- MgTe(11-26) surface in #166: r²SCAN+rVV10 (remark: perhaps lowered by a distortion) surface energy per unit area 0.07 J/m^2
- CrNaSe2(10-14) surface in #166: r2SCAN surface energy per unit area 0.45 J/m^2
- MnSiO4(310) surface in #109: r2SCAN (remark: may be polar) surface energy per unit area 1.44 J/m^2
- AgSnF5·H2O(010) surface in #7: r2SCAN surface energy per unit area 0.24 J/m^2
- Sr2Ca2MnTiGe2O12 in P1, (110) surface: r2SCAN surface energy per unit area 1.28 J/m^2
- PtSO4(100) surface in #84: r2SCAN surface energy per unit area 0.50 J/m^2
- CaIn in Pm-3m, (221) surface: r2SCAN (remark: perhaps lowered by a distortion) surface energy per unit area 0.78 J/m^2
- TiKTe2(11-23) surface in #166: r²SCAN+rVV10 surface energy per unit area 0.41 J/m^2
- Mn4SiB2(111) surface in #65: r2SCAN surface energy per unit area 1.83 J/m^2
- Sr2AuCdSnBi in P3m1, (10-12) surface: r²SCAN+rVV10 surface energy per unit area 0.76 J/m^2
- TiO2(11-1) surface in #5: r2SCAN surface energy per unit area 0.77 J/m^2 [measured: TiO2 (rutile, P42/mnm): mean surface energy 2.2 J/m² (anhydrous surface)]
- Ag2PdS(110) surface in #63: r²SCAN+rVV10 surface energy per unit area 0.84 J/m^2
- Eu2CsF7(100) surface in #12: r²SCAN+rVV10 (remark: perhaps lowered by a distortion) surface energy per unit area 0.51 J/m^2
- Zr7N8(130) surface in #63: r2SCAN surface energy per unit area 1.66 J/m^2
- Ga4PdMn(101) surface in #139: r2SCAN surface energy per unit area 1.01 J/m^2
- HfSrS4(211) surface in #4: r²SCAN+rVV10 (remark: may be polar) surface energy per unit area 0.62 J/m^2
- TiMo2Si in P42/mmc, (201) surface: r2SCAN surface energy per unit area 2.66 J/m^2
- SnHg2S4(001) surface in #111: r²SCAN+rVV10 surface energy per unit area 0.34 J/m^2
- ordered CdTe0.875Se0.125(210) surface in #216: r²SCAN+rVV10 surface energy per unit area 0.57 J/m^2
- NbCrAs2 in P-3m1, (01-11) surface: r2SCAN surface energy per unit area 1.21 J/m^2
- W2V3B4C3(20-21) surface in #187: r2SCAN surface energy per unit area 3.49 J/m^2
- ordered SnTe0.25S0.75(110) surface in #221: r²SCAN+rVV10 (remark: perhaps lowered by a distortion) surface energy per unit area 0.23 J/m^2
- Zr4V3CrAs4 in P21/m, (010) surface: r2SCAN surface energy per unit area 1.91 J/m^2
- InMn6Sb(11-20) surface in #187: r2SCAN surface energy per unit area 1.04 J/m^2
- LaTh2Sb3Te in Cc, (021) surface: r²SCAN+rVV10 (remark: may be polar) surface energy per unit area 1.09 J/m^2
- Tc2Fe2Mg2O9(10-13) surface in #165: r2SCAN surface energy per unit area 1.51 J/m^2
- PoTeSe(0001) surface in #164: r²SCAN+rVV10 surface energy per unit area 0.16 J/m^2
- HfTi3 in R-3m, (0001) surface: r2SCAN surface energy per unit area 1.90 J/m^2
- ordered CaTe0.25Se0.75(01-18) surface in #166: r²SCAN+rVV10 surface energy per unit area 0.51 J/m^2
- LaLi6As3(01-18) surface in #166: r2SCAN surface energy per unit area 0.60 J/m^2
- AlFe16Ti8Si7(100) surface in #225, no spin: r2SCAN surface energy per unit area 3.49 J/m^2
- tetragonal Fe2B(111) surface: r2SCAN surface energy per unit area 2.84 J/m^2